Computed values

Compound, Case, Functional, Remark, Bader charge of the In atom [e], Total Bader charge of the ligands [e], Outward displacement of the In atom [Å], Length of the In atom's shortest bond to the surface [Å], Number of the In atom's remaining bonds to the surface
(01-12) facet of InF3, "top In atom (originally bonded to 6 F) carrying 3 CF3COO (the surface has 3 F fewer), 1.17 nm^2 surface supercell", r2SCAN+rVV10, a state may be metastable, 2.18, -2.07, 0.03, 2.04, 3